Simulation summary

According to r²SCAN+rVV10, C24Cl16N2 (P21/c, No. 14) has a volume of 17.3 Å³/atom.
At the r²SCAN level, Ti2GaC MAX phase shows a volume of 13.6 Å³/atom.
According to MACE-MPA-0 (machine-learned potential), La2Cd2Ge (Cmcm, No. 63) has a volume of 28.5 Å³/atom.
According to optB88-vdW, Pb4CdS2Se3 (R-3m, No. 166) has a volume of 28.3 Å³/atom.